First-principles data

| crystal | case | method | remark | result |
|---|---|---|---|---|
| M-phase (P21/c) ZrO2 (100) film with 12 layers of metal ions and vacuum on both sides | bare | one-shot HSE06 on r2SCAN+rVV10 orbitals and geometries | not checked against measurements; the k-mesh can miss a band edge | electron affinity (from the bulk band edge, mean of both faces) 3.19 eV |
| polar o-phase (Pca21) HfO2 (100) film with 6 layers of metal ions and vacuum on both sides | polar axis c, with 2 HF taken up on each face per 25 Å² cell | r2SCAN+rVV10 | not checked against measurements; sensitive to the arrangement of H; the k-mesh can miss a band edge | electron affinity (from the bulk band edge, mean of both faces) 2.60 eV |
| a free-standing (010) film of 6 cation layers cut from monoclinic (P21/c) Hf0.5Zr0.5O2 | Hf and Zr in alternate planes, with 2 H2O taken up on each face per 27 Å² cell | r2SCAN+rVV10 | not checked against measurements; sensitive to the arrangement of H; the k-mesh can miss a band edge | electron affinity (from the bulk band edge, mean of both faces) 1.74 eV |
| self-supporting (100)-cut sheet of tetragonal anatase (I41/amd) TiO2 made up of 8 layers of cations | 2×1 cell, with 2 × (O replaced by 2 F) on each face per 72 Å² cell | one-shot HSE06 on r2SCAN+rVV10 orbitals and geometries | not checked against measurements; one-shot gaps come out too wide in this compound; the k-mesh can miss a band edge | electron affinity (mean of both faces) 5.08 eV; calculated band gap (counting any surface states) 4.31 eV |